Q: What does PBE+D3(BJ) give for berndtite (S₂Sn) (#164) (ε_biax = -0.5% in the (0001) plane) (remark: doubtful)?
A: The strain along the (0001) plane normal is 0.685 %.

Q: What does PBEsol give for wurtzite CdSe (P63mc) (-2% biaxial strain in the (0001) plane)?
A: The strain along the (0001) plane normal is 1.843 %.

Task: estimate the PBEsol result for magnesite (MgCO3) (R-3c) (+1% biaxial strain in the (0001) plane).
Answer: strain along the (0001) plane normal -0.789 %

Q: What does PBEsol give for C₂HfSi (#156) (ε_biax = +1.6% in the (0001) plane)?
A: The strain along the (0001) plane normal is -1.870 %.

Q: What does PBEsol give for AlInN₂ (#160) (ε_biax = -3% in the (0001) plane)?
A: The strain along the (0001) plane normal is 1.554 %.

Q: What does PBEsol give for 3R-AgInO₂ (ε_biax = -1% in the (0001) plane)?
A: The strain along the (0001) plane normal is 0.562 %.

Q: What does PBEsol give for α-B₆O (ε_biax = -1% in the (0001) plane)?
A: The strain along the (0001) plane normal is 0.240 %.

Q: What does PBEsol give for Ga₃Pt₂ (#164) (ε_biax = +1.5% in the (0001) plane)?
A: The strain along the (0001) plane normal is -1.454 %.

Q: What does PBE+D3(BJ) give for N₂SiZn (#160) (ε_biax = +1.5% in the (0001) plane)?
A: The strain along the (0001) plane normal is -0.735 %.

Q: What does PBEsol give for wurtzite SZn (#186) (ε_biax = +1% in the (0001) plane)?
A: The strain along the (0001) plane normal is -0.631 %.

Task: estimate the PBEsol result for AlCTi₂ MAX phase (ε_biax = +1.5% in the (0001) plane).
Answer: strain along the (0001) plane normal -0.659 %

Task: estimate the r2SCAN result for GeSi (#164) (ε_biax = +2% in the (0001) plane).
Answer: strain along the (0001) plane normal -0.484 %